crystal  space group  case  theory  result
Cs₂GeSe₄  C2/m, No. 12  (1 1 1̄) slab, outermost layer Cs, subsurface Se  r2SCAN+rVV10  surface relaxation Δz of the outer Cs atoms (relative to the slab center, outward positive) -0.15 Å
scheelite hafnium germanate  -  (1 0 1) slab, outermost layer HfO, subsurface O  r²SCAN  surface relaxation Δz of the outer Hf atoms (relative to the slab center, outward positive) -0.32 Å; surface relaxation Δz of the outer O atoms (relative to the slab center, outward positive) 0.25 Å
orthorhombic bismuth metasilicate  Cmc2₁, No. 36  (1 1 0) slab, outermost layer Bi, subsurface O  r²SCAN  surface relaxation Δz of the outer Bi atoms (relative to the slab center, outward positive) 0.17 Å
SrZn(CO₃)₂  R3̄, No. 148  (0001) slab, outermost layer half a plane of Zn, subsurface CO₃  r²SCAN  surface relaxation Δz of the outer Zn atoms (relative to the slab center, outward positive) -0.31 Å
lithium copper vanadate  Imma, No. 74  (0 0 1) slab, outermost layer half a plane of Li, subsurface 2 O  r²SCAN  surface relaxation Δz of the outer Li atoms (relative to the slab center, outward positive) -0.26 Å
AlZrSbO6  P42nm  (110) surface, ending in 2 O over O  r²SCAN  surface relaxation Δz of the outer O atoms (relative to the slab center, outward positive) 0.01 Å
Ba3LaInO6  R-3c  (10-11) surface, ending in half a plane of BaLa over O  r²SCAN  surface relaxation Δz of the outer La atoms (relative to the slab center, outward positive) 0.36 Å; surface relaxation Δz of the outer Ba atoms (relative to the slab center, outward positive) -0.06 Å
MgCdTe₂  I4̄2d, No. 122  (1 0 2) slab, outermost layer MgCdTe₂, subsurface MgCdTe₂  r2SCAN+rVV10  surface relaxation Δz of the outer Te atoms (relative to the slab center, outward positive) 0.21 Å; surface relaxation Δz of the outer Cd atoms (relative to the slab center, outward positive) -0.59 Å; surface relaxation Δz of the outer Mg atoms (relative to the slab center, outward positive) -0.53 Å